Formula  System  Theory  Remark  Result
the first intermediate in the aqueous cleavage of the Si-N bond of SiF3-NHSiH3 (a cluster model of silicon nitride) by water (helped by NH4⁺)  3 further explicit waters, etchant at 1 mol/L, associative path; at this point: adduct  B3LYP-D4/C-PCM  -  d(Si–N) for the bond to the leaving group 1.723 Å; Si–O bond distance (new bond) 1.742 Å; angle between the newly formed bond and the leaving-group bond 121 degrees
fourth intermediate in the aqueous cleavage of the Si-N bond of Si(NH2)2F-NHSiH3 (a cluster model of silicon nitride) by NH3  3 further explicit waters, etchant at 1 mol/L, associative path; at this point: adduct  B3LYP-D4/C-PCM  -  d(Si–N) for the bond to the leaving group 1.956 Å; Si–O bond distance (new bond) 1.727 Å; angle between the newly formed bond and the leaving-group bond 92 degrees
TS3 (Si–N bond cleavage, Si nitride model cluster SiF3-NHSi(OH)3, aqueous OH⁻ etchant)  3 further explicit waters, etchant at 1 mol/L, associative path; at this point: 2 H transfers  B3LYP-D4/C-PCM  -  d(Si–N) for the bond to the leaving group 1.889 Å; imaginary frequency magnitude 1055 cm^-1
the second transition state in the aqueous cleavage of the Si-N bond of Si(NH2)2F-NHSiH3 (a cluster model of silicon nitride) by OH⁻  no further explicit waters, etchant at 1 mol/L, associative path; at this point: Si-N breaks and H transfer  B3LYP-D4/C-PCM  -  d(Si–N) for the bond to the leaving group 2.645 Å; imaginary frequency magnitude 193 cm^-1
TS1 (aqueous Si–N cleavage by HF2⁻, Si(NH2)3-N(CH3)SiH3 cluster model of SiCN)  3 further explicit waters, etchant at 1 mol/L, associative path; at this point: Si-F forms  B3LYP-D4/C-PCM  -  d(Si–N) for the bond to the leaving group 1.751 Å; imaginary frequency magnitude 135 cm^-1; silicon–fluorine separation along the forming bond 2.304 Å; forming bond–leaving group bond angle 176 degrees
sixth intermediate in the aqueous cleavage of the Si-N bond of Si(NH2)2(OH)-NHSiH3 (a cluster model of silicon nitride) by water (helped by H3PO4)  3 further explicit waters, etchant at 1 mol/L, associative path; at this point: adduct  B3LYP-D4/C-PCM  -  d(Si–N) for the bond to the leaving group 1.932 Å
first transition state in the aqueous cleavage of the Si-N bond of Si(NH2)2F-NHSiH3 (a cluster model of silicon nitride) by H3PO4 with H3O⁺  3 further explicit waters, etchant at 1 mol/L, its parts already together, associative path; at this point: Si-O forms  B3LYP-D4/C-PCM  -  d(Si–N) for the bond to the leaving group 1.688 Å; imaginary frequency magnitude 89 cm^-1; silicon–oxygen separation along the forming bond 2.899 Å; forming bond–leaving group bond angle 73 degrees
TS for the gas-phase reaction of C6H5NH2 with SiCl(OSiH3)3 to give HCl and Si(OSiH3)3(NHC6H5)  singlet path, step 1 of 2; second reactant: a molecular model of a chloride; surface modeled: silica  ωB97X-D3(BJ)  -  r(Si–N) for the bond made in the reaction 1.98 Å; MBO of the Si–N bond that forms in the reaction 0.69
intermediate 2 of the aqueous SiF3-N(SiH3)2 + NH2O⁻ reaction (silicon nitride cluster model, Si–N cleavage)  3 further explicit waters, etchant at 1 mol/L, associative path; at this point: adduct  B3LYP-D4/C-PCM  -  d(Si–N) for the bond to the leaving group 1.864 Å; Si–O bond distance (new bond) 1.751 Å; angle between the newly formed bond and the leaving-group bond 172 degrees
the transition state of the gas-phase reaction Hf(N(CH3)2)4 + cyclo[CH2SiH2CH2SiH2] → Hf(CH2SiH2CH2SiH2N(CH3)2)(N(CH3)2)3  singlet path; second reactant: a molecular model of a carbosilane ring of two Si; surface modeled: a low-k organosilicate  ωB97X-D3(BJ)  another of the model's groups binds in the highest saddle, which may lie too low  interatomic distance R(Si-N) of the incipient bond 1.90 Å; Mayer's bond order for the nascent silicon-nitrogen bond 0.73
the intermediate in the aqueous cleavage of the Si-N bond of Si(OH)3-NHSiH3 (a cluster model of silicon nitride) by HF with H3PO4  3 further explicit waters, etchant at 1 mol/L, its parts already together, associative path; at this point: adduct  B3LYP-D4/C-PCM  -  d(Si–N) for the bond to the leaving group 1.995 Å; Si–F bond distance (new bond) 1.696 Å; angle between the newly formed bond and the leaving-group bond 176 degrees
the third intermediate in the aqueous cleavage of the Si-N bond of Si(NH2)3-N(SiH3)2 (a cluster model of silicon nitride) by HF with acetic acid  3 further explicit waters, etchant at 1 mol/L, its parts already together, associative path; at this point: adduct  B3LYP-D4/C-PCM  -  d(Si–N) for the bond to the leaving group 1.813 Å
gas-phase silylation reaction SiH3N(CH3)2 + SiHCl3 → SiH3SiCl3 + HN(CH3)2  -  ωB97X-D3(BJ)  -  r(Si–N) of the reacting bond in the first reactant 1.72 Å; Mayer bond order in reactant 1 of the Si–N bond involved in the reaction 1.11; net charge on the Si atom in reactant 1 by Hirshfeld partitioning 0.34 e; length of the reacting H–Si bond in the second reactant 1.47 Å; Mayer bond index for the H-Si bond that reacts in the second reactant 0.94
first intermediate in the aqueous cleavage of the Si-N bond of Si(NHSiH3)2(NH2)-NH2 (a cluster model of silicon nitride) by water (helped by H2PO4⁻)  3 further explicit waters, etchant at 1 mol/L, associative path; at this point: adduct  B3LYP-D4/C-PCM  -  d(Si–N) for the bond to the leaving group 2.060 Å; Si–O bond distance (new bond) 1.775 Å; angle between the newly formed bond and the leaving-group bond 176 degrees
the second transition state in the aqueous cleavage of the Si-N bond of Si(OH)3-NHSiH3 (a cluster model of silicon nitride) by H2PO4⁻  3 further explicit waters, etchant at 1 mol/L, associative path; at this point: Si-N breaks  B3LYP-D4/C-PCM  -  d(Si–N) for the bond to the leaving group 2.718 Å; imaginary frequency magnitude 71 cm^-1
the first transition state in the aqueous cleavage of the Si-N bond of Si(CH3)(OH)2-NHSiH3 (a cluster model of SiCN) by OH⁻  3 further explicit waters, etchant at 1 mol/L, associative path; at this point: Si-O forms  B3LYP-D4/C-PCM  -  d(Si–N) for the bond to the leaving group 1.744 Å; imaginary frequency magnitude 149 cm^-1; silicon–oxygen separation along the forming bond 2.447 Å; forming bond–leaving group bond angle 80 degrees